First-principles data

At the detailed balance with unit sticking on rev-vdW-DF2 level, Al(CH$_3$)F$_2$ on the (110) surface of molybdenum (remark: this method missed its lab check on binding energies; some starts fell apart, so it may be short-lived) shows a log10 of the desorption rate constant in s⁻¹ at 200 °C of -1.5, a log10 of the desorption rate constant in s⁻¹ at 300 °C of 1.7 and a log10 of the desorption rate constant in s⁻¹ at 400 °C of 3.9.

According to detailed balance with unit sticking on optB88-vdW//rev-vdW-DF2, SiF$_3$N(CH$_3$)$_2$ on Si-terminated h-MoSi$_2$(10-11) (remark: the same calculation in rev-vdW-DF2 missed its lab check on binding energies) has a log10 of the desorption rate constant in s⁻¹ at 200 °C of 10.8, a log10 of the desorption rate constant in s⁻¹ at 300 °C of 11.8 and a log10 of the desorption rate constant in s⁻¹ at 400 °C of 12.5.

According to detailed balance with unit sticking on rev-vdW-DF2, Ru(C6H6)(tmm) adsorbed on Ru(0001) (tmm: trimethylenemethane) (remark: this method missed its lab check on binding energies) has a log10 of the desorption rate constant in s⁻¹ at 200 °C of -1.8, a log10 of the desorption rate constant in s⁻¹ at 300 °C of 1.4 and a log10 of the desorption rate constant in s⁻¹ at 400 °C of 3.5.

At the detailed balance with unit sticking on RPBE//rev-vdW-DF2 level, Ir(Me-amd)(CO)2 adsorbed on Ir(111) (Me-amd: N,N'-dimethylacetamidinate) (remark: the same calculation in rev-vdW-DF2 missed its lab check on binding energies) shows a log10 of the desorption rate constant in s⁻¹ at 200 °C of 3.9, a log10 of the desorption rate constant in s⁻¹ at 300 °C of 6.5 and a log10 of the desorption rate constant in s⁻¹ at 400 °C of 8.3.

At the detailed balance with unit sticking on RPBE//rev-vdW-DF2 level, CH$_3$CCC(CH$_3$)O* on Al-terminated RuAl(100) (remark: the same calculation in rev-vdW-DF2 missed its lab check on binding energies) shows a log10 of the desorption rate constant in s⁻¹ at 200 °C of -0.6, a log10 of the desorption rate constant in s⁻¹ at 300 °C of 2.9 and a log10 of the desorption rate constant in s⁻¹ at 400 °C of 5.2.

At the detailed balance with unit sticking on rev-vdW-DF2 level, cyclic CH(CH$_2$CH$_3$)CH$_2$CH$_2$CH$_2$CH$_2$ adsorbed on Si-terminated CoSi$_2$(111) (remark: this method missed its lab check on binding energies) shows a log10 of the desorption rate constant in s⁻¹ at 200 °C of 11.5, a log10 of the desorption rate constant in s⁻¹ at 300 °C of 12.4 and a log10 of the desorption rate constant in s⁻¹ at 400 °C of 12.9.

At the detailed balance with unit sticking on rev-vdW-DF2 level, Si$_2$Cl$_6$/TiSi(210) (Si termination, lattice parameters b < c < a) (remark: this method missed its lab check on binding energies) shows a log10 of the desorption rate constant in s⁻¹ at 200 °C of 7.4, a log10 of the desorption rate constant in s⁻¹ at 300 °C of 9.1 and a log10 of the desorption rate constant in s⁻¹ at 400 °C of 10.2.

At the detailed balance with unit sticking on rev-vdW-DF2 level, cyclo[CH(SiCl3)CHCHCHCH] adsorbed on Si-terminated C49-TiSi2(021) (axes a < c < b) (remark: this method missed its lab check on binding energies) shows a log10 of the desorption rate constant in s⁻¹ at 200 °C of 7.0, a log10 of the desorption rate constant in s⁻¹ at 300 °C of 9.1 and a log10 of the desorption rate constant in s⁻¹ at 400 °C of 10.5.

According to detailed balance with unit sticking on rev-vdW-DF2, Ti(N(CH$_3$)$_2$)4* on Al-terminated Al$_3$Ti(110) (remark: this method missed its lab check on binding energies) has a log10 of the desorption rate constant in s⁻¹ at 200 °C of 7.8, a log10 of the desorption rate constant in s⁻¹ at 300 °C of 10.5 and a log10 of the desorption rate constant in s⁻¹ at 400 °C of 12.3.

According to detailed balance with unit sticking on r2SCAN+rVV10//rev-vdW-DF2, CH3Cl adsorbed on Ni/Si-terminated NiSi(111) (remark: the same calculation in rev-vdW-DF2 missed its lab check on binding energies) has a log10 of the desorption rate constant in s⁻¹ at 200 °C of 10.4, a log10 of the desorption rate constant in s⁻¹ at 300 °C of 11.1 and a log10 of the desorption rate constant in s⁻¹ at 400 °C of 11.5.

According to detailed balance with unit sticking on r2SCAN+rVV10//rev-vdW-DF2, surface-bound CH$_3$CHO on IrSi (011) in the b < a < c axis setting, Si-terminated (remark: the same calculation in rev-vdW-DF2 missed its lab check on binding energies) has a log10 of the desorption rate constant in s⁻¹ at 200 °C of -2.0, a log10 of the desorption rate constant in s⁻¹ at 300 °C of 1.5 and a log10 of the desorption rate constant in s⁻¹ at 400 °C of 3.9.

According to detailed balance with unit sticking on r2SCAN+rVV10//rev-vdW-DF2, AlCp adsorbed on Al-terminated γ-TiAl(110) (remark: the same calculation in rev-vdW-DF2 missed its lab check on binding energies; the slab's lower magnetic state isn't used) has a log10 of the desorption rate constant in s⁻¹ at 200 °C of -9.1, a log10 of the desorption rate constant in s⁻¹ at 300 °C of -4.8 and a log10 of the desorption rate constant in s⁻¹ at 400 °C of -1.8.